Simulation summary

HfSn2S3Se3 [R3], neutral vacancy on the hafnium sublattice, 36-atom cell by HSE06+D3(BJ) -> calculated max. energy gap near EF 0.417 eV, calculated HOMO-LUMO energy gap ΔEHL 0.000 eV, total spin moment per cell 4 μ_B, largest local magnetic moment (spin contribution) 0.634 μ_B
HfZrPtSe6 [P3m1], neutral Pt-on-Hf antisite, 36-atom cell by HSE06 hybrid DFT -> calculated max. energy gap near EF 0.507 eV, calculated HOMO-LUMO energy gap ΔEHL 0.507 eV
Hg5Zn2Te7 [F222] by HSE06 hybrid DFT -> calculated max. energy gap near EF 0.406 eV, calculated HOMO-LUMO energy gap ΔEHL 0.406 eV
GeSi7 [P1], neutral Ge-on-Si antisite (site 5 of 14), 32-atom cell by HSE06 hybrid DFT -> calculated max. energy gap near EF 1.119 eV, calculated HOMO-LUMO energy gap ΔEHL 1.119 eV
ZrI2, Cl substituting for I (site 1 of 2) in a sheet, 1 in 24 by WC -> calculated max. energy gap near EF 0.387 eV, calculated HOMO-LUMO energy gap ΔEHL 0.387 eV
Al2Se2Te [I41md], Cl substituting for Se, 1 in 16 by HSE06 hybrid DFT -> calculated max. energy gap near EF 2.378 eV, calculated HOMO-LUMO energy gap ΔEHL 0.000 eV
SbTeBr [C2/m] by M11 -> calculated max. energy gap near EF 4.695 eV, calculated HOMO-LUMO energy gap ΔEHL 4.695 eV
Te2O3F2 [P-1] by GW (G0W0 from r²SCAN) -> calculated max. energy gap near EF 5.314 eV, calculated HOMO-LUMO energy gap ΔEHL 5.314 eV
Cd4SSe3 [Pm] by DFT-LDA -> calculated max. energy gap near EF 0.378 eV, calculated HOMO-LUMO energy gap ΔEHL 0.378 eV
wurtzite ZnS [P63mc] by HSE06 hybrid DFT -> calculated max. energy gap near EF 3.349 eV, calculated HOMO-LUMO energy gap ΔEHL 3.349 eV [measured: band gap = 3.91 eV (2H, 2 K, gap at Gamma)]
BeCu2SiS4 [I-42m] by HSE06 hybrid DFT -> calculated max. energy gap near EF 2.757 eV, calculated HOMO-LUMO energy gap ΔEHL 2.757 eV
LiGaSi2O6 clinopyroxene [C2/c], bismuth dopant on a silicon site, 1 in 8 by HSEsol -> calculated max. energy gap near EF 2.897 eV, calculated HOMO-LUMO energy gap ΔEHL 1.490 eV, total spin moment per cell 1 μ_B, largest local magnetic moment (spin contribution) 0.265 μ_B